Simulation summary

## BP in P42/mnm
r2SCAN+rVV10 results
mass density: 2.83 g/cm3
energy above the convex hull of competing phases: 157 meV/atom
cohesive energy E$_{c}$: 5.26 eV per atom
expt.: BP (F-43m): density 2.9 g/cm³; BP (zincblende, F-43m): cohesive energy 5.2 eV per atom

## YFe$_{2}$Si$_{3}$ in P-3m1, No. 164
DFT (PBEsol) results
heat of formation: -0.69 eV per atom

## HfTa$_{2}$O$_{7}$ in Pnna, No. 52
DFT (r2SCAN) results
bulk modulus B$_{0}$: 155 GPa

## NaAg2Mg2Ga3S8 in P2
DFT (r2SCAN) results
shear modulus: 18 GPa
tensile modulus: 49 GPa

## Sc$_{2}$Te$_{3}$ in Fddd, No. 70
hybrid DFT (HSE06) results
calculated band gap: 0.60 eV

## ZnV$_{3}$O$_{8}$ in C2/c, No. 15
r2SCAN+U results
calculated min. direct gap: 1.57 eV

## La$_{11}$Ni$_{8}$Sb$_{11}$ in C2, No. 5
r2SCAN+rVV10 results
bulk modulus B$_{0}$: 77 GPa

## Tl$_{2}$Al(BO$_{3}$)$_{3}$ in C2/c, No. 15
r2SCAN+rVV10 results
electron effective mass: 0.56 m_e